At the MS0 level, orthorhombic Al4PtCa (110) in Cmcm (8.1 Å thick film) (remark: doubtful: the cells may differ in a second way, such as a distortion that only some of them made, so their differences needn't come from the stated change) shows a workfunction of 3.7 eV. According to DFT-PBEsol, monoclinic GaIn5P6 (100) in C2 (18.5 Å thick film) has an electron affinity χ of 4.2 eV.